Crystal	Space group	Case	Theory	Ionisation energy [eV]
CsRbHOCl	Cm	(010) surface, 12.9 Å film	r²SCAN+D4	3.77
PtNi2F8	-	(001) slab, about 8 Å thick (on the ordered crystal's own axes), with Cl for the outermost F	HSE06	8.42